DFT results

pristine W(110), H2O adsorbed on a full inhibitor layer of butanethiol (bound by BuSH → C4H9S* + ½ H2; 6.1 per nm²), surface cell area 1.48 nm² by RPBE//r2SCAN+rVV10 (remark: r2SCAN+rVV10 missed its lab check on layers' densities and losses; includes a rearrangement of the surface) => molecular adsorption energy (negative if bound) 1.07 eV
amorphous InGaZnO4 with 6.9 OH per nm², tetrakis(tert-butoxo)hafnium adsorbed, 2.33 nm² cell by transition-state theory on optB88-vdW//r2SCAN+rVV10 (remark: not checked against measurements; includes a rearrangement of the surface; one patch of a glass that a learned potential made; the adsorbed molecule has a nearly broken bond; the slab has a lower form) => activation energy for molecular desorption from the Arrhenius equation at 250 °C 2.78 eV, log10(k$_{des}$/s⁻¹) for molecular desorption at 150 °C -10.5, log10(k$_{des}$/s⁻¹) for molecular desorption at 250 °C -4.1, log10(k$_{des}$/s⁻¹) for molecular desorption at 350 °C 0.1, log10(k$_{des}$/s⁻¹) for molecular desorption at 450 °C 3.2
bare Cu(111), reaction [C4H3S]* + Ru(tmm)(CO)3 → [C4H3S]Ru(tmm)(CO)2* + CO (Ru(tmm)(CO)3 = tricarbonyl(trimethylenemethane)ruthenium) at a full inhibitor layer of thiophene (bound by thiophene → C4H3S* + ½ H2; 4.7 per nm²), less one molecule per cell,, 1.48 nm² cell by rev-vdW-DF2//r2SCAN+rVV10 (remark: not checked against measurements; an unconfirmed saddle) => transition-state energy relative to the separated reactants 1.49 eV, E$_{TS}$ − E$_{IS}$, with the adsorbed state as initial state (IS) 2.05 eV
bare Ru(0001), reaction [C8H18O3P]* + HfCl4 → Cl* + [C8H18O3P]HfCl3* at a full inhibitor layer of octylphosphonic acid (bound by OctPO3H2 → PC8H18O3* + ½ H2; 5.7 per nm²), 1.57 nm² cell, gas at 10 Pa by transition-state theory on rev-vdW-DF2//r2SCAN+rVV10 (remark: not checked against measurements; a lower path may exist; from a constrained structure, not a true saddle; the final products' energy is unknown; the top may be a constrained point on the way into the layer; with estimated vibrations) => log10(r$_{net}$ / s⁻¹) per site at 150 °C, competing reactions neglected -44.0, log10(r$_{net}$ / s⁻¹) per site at 250 °C, competing reactions neglected -35.6, log10(r$_{net}$ / s⁻¹) per site at 350 °C, competing reactions neglected -29.9
pristine TiN(100), reaction AlH3(NMe3) → AlH3* + NMe3* (AlH3(NMe3) = trihydrido(trimethylamine)aluminium), surface cell area 1.16 nm² by r2SCAN+rVV10 (remark: this method missed its lab check on barriers; a lower path may exist; its electronic state is in doubt; the saddle may be that of another motion) => E$_{TS}$ − E$_{IS}$, with the adsorbed state as initial state (IS) 0.63 eV, transition-state energy relative to the separated reactants -1.49 eV
a-HfO$_2$ (6.7 OH/nm²), reaction [C3H7O]* + Hf(NMe2)4 → NMe2* + [C3H7O]Hf(NMe2)3 (Hf(NMe2)4 = tetrakis(dimethylamido)hafnium) at a full inhibitor layer of isopropanol (bound by iPrOH + OH* → C3H7O* + H2O; 5.0 per nm²), surface cell area 1.19 nm² by rev-vdW-DF2//r2SCAN+rVV10 (remark: not checked against measurements; one patch of a glass that a learned potential made) => reaction energy from the separated reactants to the adsorbed products -0.03 eV
Si(100)-(2×1) surface with one OH and one H per dimer and all OH groups aligned on one side of the row, reaction O-H* + HfCp(NMe2)3 → O-Hf(C5H5)(NMe2)2* + HNMe2 (HfCp(NMe2)3 = (cyclopentadienyl)tris(dimethylamido)hafnium), at a gas pressure of 10 Pa, in a 1.18 nm² simulation cell by transition-state theory on r2SCAN+rVV10 (remark: this method missed its lab check on sticking probabilities) => log10 of the reverse rate constant in s⁻¹ at 250 °C 7.2, log10 γ (γ = reaction probability per collision) at 250 °C 0.0
a-SiO$_2$ (4.1 OH/nm²), reaction [C2H3O2]* + RuCpEt(CO)2 → [C2H3O2]Ru(C5H5)Et(CO)* + CO (RuCpEt(CO)2 = dicarbonyl(cyclopentadienyl)(ethyl)ruthenium) at a full inhibitor layer of acetic acid (bound by AcOH + OH* → C2H3O2* + H2O; 3.4 per nm²), less one molecule per cell,, surface cell area 1.45 nm² by optB88-vdW//r2SCAN+rVV10 (remark: not checked against measurements; an unconfirmed saddle; one patch of a glass that a learned potential made; the slab has a lower form) => transition-state energy relative to the separated reactants 1.44 eV, E$_{TS}$ − E$_{IS}$, with the adsorbed state as initial state (IS) 2.35 eV
pristine Mo(110), reaction CHO2* + H2 → HCOOH + H* at a full inhibitor layer of HCOOH (bound by HCOOH → CHO2* + ½ H2; 7.2 per nm²), at a gas pressure of 10 Pa, in a 1.54 nm² simulation cell by transition-state theory on optB88-vdW//r2SCAN+rVV10 (remark: r2SCAN+rVV10 missed its lab check on layers' densities and losses; a lower path may exist; the saddle may be that of another motion) => Arrhenius activation energy E$_a$ with the adsorbed state as initial state, T = 250 °C 1.61 eV, base-10 logarithm of the unimolecular rate constant from the adsorbed state in s⁻¹ at 250 °C -4.2, log10 of the reverse rate constant in s⁻¹ at 250 °C 5.3, log10 γ (γ = reaction probability per collision) at 250 °C -17.0
amorphous WO3 with 4.1 OH per nm² (a model of tungsten's native oxide), carrying the product of O-H* + Ru(dmpd)2 → O-Ru(dmpd)* + Hdmpd, reaction Ru(dmpd)* + H2 → RuH* + Hdmpd, at a gas pressure of 10 Pa, in a 1.46 nm² simulation cell by transition-state theory on HSE06-D3(BJ)//r2SCAN+rVV10 (remark: not checked against measurements; one patch of a glass that a learned potential made; the precursor's own reaction is doubtful) => Arrhenius activation energy E$_a$ with the adsorbed state as initial state, T = 250 °C 0.38 eV, base-10 logarithm of the unimolecular rate constant from the adsorbed state in s⁻¹ at 250 °C 9.1, log10 of the reverse rate constant in s⁻¹ at 250 °C 11.6, log10 of the forward rate per site in s⁻¹ at 250 °C, ignoring the reverse reaction 3.3
amorphous Si3N4 with 4.3 NH2 and 4.3 NH per nm², carrying the product of N-H* + Ru(acac)3 → N-Ru(acac)2* + Hacac, reaction Ru(acac)2* + H2 → RuH(acac)* + Hacac, at a gas pressure of 10 Pa, in a 2.33 nm² simulation cell by transition-state theory on rev-vdW-DF2//r2SCAN+rVV10 (remark: not checked against measurements; a higher saddle may lie on the way; an approximate top, which may be no true saddle; its edge-sharing tetrahedra may be unusually reactive; one patch of a glass that a learned potential made; the slab has a lower form) => log10(r$_{net}$ / s⁻¹) per site at 150 °C, competing reactions neglected -13.9, log10(r$_{net}$ / s⁻¹) per site at 250 °C, competing reactions neglected -9.8, log10(r$_{net}$ / s⁻¹) per site at 350 °C, competing reactions neglected -7.3, log10(r$_{net}$ / s⁻¹) per site at 450 °C, competing reactions neglected -5.9
disordered RuO2 layer on Ru(0001), with 3.8 OH per nm² (a model of ruthenium's native oxide), reaction HfCpCl3 → Hf(C5H5)Cl2* + Cl* (HfCpCl3 = trichloro(cyclopentadienyl)hafnium), 1.57 nm² cell by RPBE//r2SCAN+rVV10 (remark: r2SCAN+rVV10 missed its lab check on barriers; an unconfirmed saddle; its electronic state is in doubt; one patch of a glass that a learned potential made) => transition-state energy relative to the separated reactants 0.65 eV
clean amorphous Al$_2$O$_3$, reaction Ru(tmm)(CO)3 → Ru(tmm)(CO)2* + CO (Ru(tmm)(CO)3 = tricarbonyl(trimethylenemethane)ruthenium) at a full inhibitor layer of aniline (bound by aniline → C6H6N* + H*; 2.7 per nm²), at a gas pressure of 10 Pa, in a 1.11 nm² simulation cell by transition-state theory on ωB97M-V//r2SCAN+rVV10 (remark: not checked against measurements; an unconfirmed saddle; one patch of a glass that a learned potential made; with estimated vibrations) => base-10 logarithm of the unimolecular rate constant from the adsorbed state in s⁻¹ at 250 °C -9.6
amorphous MoO3 with 4.1 OH per nm² (a model of molybdenum's native oxide), carrying the product of O-H* + Ru(EtCp)(dmpd) → O-Ru(EtCp)* + Hdmpd, reaction Ru(EtCp)* + H2 → RuH* + EtCpH, surface cell area 1.46 nm² by rev-vdW-DF2//r2SCAN+rVV10 (remark: not checked against measurements; from a constrained structure, not a true saddle; one patch of a glass that a learned potential made; the precursor's own reaction is doubtful) => E$_{TS}$ − E$_{IS}$, with the adsorbed state as initial state (IS) 0.93 eV, transition-state energy relative to the separated reactants 0.83 eV
wurtzite CoO(0001) with 5.7 bridging OH per nm² (a model of cobalt's native oxide) versus amorphous SiO2 with 4.1 OH per nm², initial uptake of bis(ethylbenzene)molybdenum with no inhibitor, precursor at 10 Pa by transition-state theory on HSE06-D3(BJ)//r2SCAN+rVV10 (no better than guessing on published processes) (remark: r2SCAN+rVV10 missed its lab check on sticking probabilities; first steps on ideal surfaces, not a film's selectivity; one patch of a glass that a learned potential made; the limits are for a further step that takes 1 s or no time; the slab has a lower form; this approach missed its lab check on selectivity; uptake on SiO2 is rough; uptake on oxidised Co may be too low) => lower-bound estimate of the decadic logarithm of the uptake-rate ratio of oxidised Co to SiO$_2$ at 150 °C -1.5, lower-bound estimate of the decadic logarithm of the uptake-rate ratio of oxidised Co to SiO$_2$ at 250 °C -1.1, lower-bound estimate of the decadic logarithm of the uptake-rate ratio of oxidised Co to SiO$_2$ at 350 °C -0.8, upper limit of the common logarithm of the ratio of the uptake rate on oxidized cobalt to that on SiO$_2$ at 150 °C 0.9, upper limit of the common logarithm of the ratio of the uptake rate on oxidized cobalt to that on SiO$_2$ at 250 °C 3.5, upper limit of the common logarithm of the ratio of the uptake rate on oxidized cobalt to that on SiO$_2$ at 350 °C 5.2
hydroxylated ZrO$_2$($\bar{1}$11) in the monoclinic phase, with 4.5 bridging OH/nm², reaction Ru(tmm)(CO)3 → Ru(tmm)(CO)2* + CO (Ru(tmm)(CO)3 = tricarbonyl(trimethylenemethane)ruthenium) at a full inhibitor layer of ethanol (bound by EtOH + OH* → C2H5O* + H2O; 4.5 per nm²), surface cell area 1.33 nm² by ωB97M-V//r2SCAN+rVV10 (remark: not checked against measurements; a higher saddle may lie on the way; from a constrained structure, not a true saddle; the constraint may raise the top) => transition-state energy relative to the separated reactants 2.52 eV, E$_{TS}$ − E$_{IS}$, with the adsorbed state as initial state (IS) 3.13 eV, transition-state destabilization by the inhibitor (positive if raised), inhibited minus uninhibited surface at their respective best sites 1.83 eV
pristine TiC(100), tetrakis(dimethylamido)hafnium adsorbed on a full inhibitor layer of butanethiol (bound by BuSH → C4H9S* + H*; 2.5 per nm²), less one molecule per cell,, surface cell area 1.21 nm² by optB88-vdW//r2SCAN+rVV10 (remark: not checked against measurements; crowded by its periodic images) => molecular adsorption energy (negative if bound) -2.02 eV
wurtzite CoO(0001) with 5.7 bridging OH per nm² (a model of cobalt's native oxide), reaction O-H* + Ru(tmm)(CO)3 → O-Ru(CO)3(tmm·H)* (Ru(tmm)(CO)3 = tricarbonyl(trimethylenemethane)ruthenium) at a full inhibitor layer of butylphosphonic acid (bound by BuPO3H2 → PC4H10O3* + H*; 2.8 per nm²), 1.40 nm² cell by rev-vdW-DF2//r2SCAN+rVV10 (remark: not checked against measurements; a higher saddle may lie on the way; a surface atom is drawn up, over an unknown barrier; an unconfirmed saddle; other bonds change too; the true top may be higher; this method nearly closes the oxide's gap) => transition-state energy relative to the separated reactants 0.28 eV, E$_{TS}$ − E$_{IS}$, with the adsorbed state as initial state (IS) 0.80 eV, transition-state destabilization by the inhibitor (positive if raised), inhibited minus uninhibited surface at their respective best sites -0.16 eV
O-Mo(NtBu)2(NMe2)* on amorphous Ta$_2$O$_5$ (4.7 OH nm⁻²) formed from (tBuN)2(NMe2)2Mo and O-H* by HNMe2 elimination, reaction Mo(NtBu)2(NMe2)* + H2 → MoH(NtBu)2* + HNMe2, at a gas pressure of 10 Pa, in a 1.27 nm² simulation cell by transition-state theory on rev-vdW-DF2//r2SCAN+rVV10 (remark: not checked against measurements; one patch of a glass that a learned potential made; the reference surface relaxed to a lower form; the slab has a lower form) => log10(r$_{net}$ / s⁻¹) per site at 150 °C, competing reactions neglected -10.9, log10(r$_{net}$ / s⁻¹) per site at 250 °C, competing reactions neglected -8.4, log10(r$_{net}$ / s⁻¹) per site at 350 °C, competing reactions neglected -6.6, log10(r$_{net}$ / s⁻¹) per site at 450 °C, competing reactions neglected -5.4
pristine Ta(110), reaction MoCl5 → MoCl4* + Cl* at a full inhibitor layer of aniline (bound by aniline → C6H6N* + ½ H2; 2.4 per nm²), less one molecule per cell,, at a gas pressure of 10 Pa, in a 1.23 nm² simulation cell by transition-state theory on rev-vdW-DF2//r2SCAN+rVV10 (remark: not checked against measurements; its electronic state is in doubt; the product can fall back, so it assumes a further step that takes 1 s; with estimated vibrations) => log10(r$_{net}$ / s⁻¹) per site at 250 °C, competing reactions neglected -1.4, log10(r$_{net}$ / s⁻¹) per site at 400 °C, competing reactions neglected -1.1, log10(r$_{net}$ / s⁻¹) per site at 550 °C, competing reactions neglected -0.9
clean c-TaN(100), distorted, reaction Ru(C6H6)(chd) → C12H13Ru* + H* (by C-H scission, on the surface's metal atoms; Ru(C6H6)(chd) = (benzene)(1,3-cyclohexadiene)ruthenium), surface cell area 1.54 nm² by rev-vdW-DF2//r2SCAN+rVV10 (remark: r2SCAN+rVV10 missed its lab check on barriers; a higher saddle may lie on the way; a lower path may exist; a structure isn't fully relaxed; its electronic state is in doubt; the ideal slab's distortion is peculiar to this cell) => transition-state energy relative to the separated reactants -1.11 eV
pristine Rh(111), reaction Ru(tmm)(CO)3 → C7H5O3Ru* + H* (by C-H scission; Ru(tmm)(CO)3 = tricarbonyl(trimethylenemethane)ruthenium), at a gas pressure of 10 Pa, in a 0.99 nm² simulation cell by transition-state theory on optB88-vdW//r2SCAN+rVV10 (remark: r2SCAN+rVV10 missed its lab check on sticking probabilities; its electronic state is in doubt; other bonds change too; r2SCAN+rVV10's magnetism here may be an artefact) => log10(r$_{net}$ / s⁻¹) per site at 150 °C, competing reactions neglected 4.2, log10(r$_{net}$ / s⁻¹) per site at 250 °C, competing reactions neglected 4.2, log10(r$_{net}$ / s⁻¹) per site at 350 °C, competing reactions neglected 4.1, log10(r$_{net}$ / s⁻¹) per site at 450 °C, competing reactions neglected 4.1